Computed values

InScN<sub>2</sub> (R-3m, rhombohedral), -2% (10-10) biaxial strain
functional: GGA-PBE
strain energy: 12.47 meV atom⁻¹
average in-plane normal stress (+ tensile, − compressive): -8.236 GPa

Ge<sub>2</sub>Ga<sub>2</sub>Te<sub>5</sub> (P-3m1, trigonal), -2.4% (0001) biaxial strain
functional: r2SCAN+rVV10
remark: doubtful
strain energy: 10.25 meV atom⁻¹